{"compound": "tetragonal germanium dioxide", "system": "(001) surface, 7.2 Å thick film", "method": "PBEsol+D3(BJ)", "remark": "doubtful: it includes the strain energy of another functional's geometry", "γ_surf [J/m2]": 2.64}
{"compound": "Al2CS", "space_group": "R3m", "system": "(11-20) surface, 10.4 Å film", "method": "r2SCAN", "γ_surf [J/m2]": 1.29}
{"compound": "ordered Mg0.5Hg0.5Se0.5Te0.5", "space_group": "R3m", "system": "(11-20) surface, 8.9 Å thick film", "method": "PBE", "remark": "doubtful: it includes the strain energy of another functional's geometry", "γ_surf [J/m2]": 0.24}
{"compound": "GaAlO3", "space_group": "Cc", "system": "(010) surface, 5.6 Å film", "method": "PBE", "remark": "doubtful: it includes the strain energy of another functional's geometry", "γ_surf [J/m2]": 1.10}